A neutral Ag-on-Rb antisite in RbKAgP (space group Amm2) (32-atom cell, from the pure elements) was studied in PET-OMAD-S (machine-learned potential), where its ΔEf equals 1.3 eV. Within r²SCAN, Cu₂C₂N₂SeS (space group Pm) is found to have an electron effective mass m* of 1.73 mₑ. Within HSE, neutral Hᵢ in CaFeTeO₆ (space group P312) (27 atoms/cell) is found to have a computed energy of the lowest unoccupied state relative to the highest occupied state of 0.247 eV, a total spin magnetic moment of the cell of 13 μ_B and a largest local magnetic moment (spin contribution) of 3.762 μ_B. Neutral Vac_O in quadruple perovskite YV₄Cu₃O₁₂ (40 atoms/cell) was studied in r²SCAN, where its DOS near EF (about ±0.4 eV) equals 0.315 states/eV per atom, its spin polarization near the Fermi level equals 99.19 %, its total spin magnetic moment of the cell equals 6 μ_B and its largest local magnetic moment (spin contribution) equals 1.046 μ_B. Within r²SCAN, Hf₂Pt₈AlNi₅ (space group P1) (two solute atoms far from each other) (remark: doubtful: the cells may differ in a second way, such as a distortion that only some of them made, so their differences needn't come from the stated change) is found to have a pairwise interaction energy ΔE_int (positive = repulsive) of 1.396 eV. The (100) surface of Ag₃PTe₄ (space group Pmn2₁) (film 4.3 angstroms in thickness) was studied in SOGGA, where its electron affinity equals 4.1 eV. Within HSE, the (101̄1) surface of MgMn₂F₆ (space group R3̄) (film 9.2 angstroms in thickness) is found to have a computed bandgap of 5.0 eV. Within r²SCAN, neutral Ir_W (site 1 of 3) in W₄IrCuAl₁₀ (space group P4/mmm) (32 atoms/cell) is found to have an average outward displacement of the defect's nearest neighbors of -0.017 Å and a largest displacement of a host atom of 0.170 Å.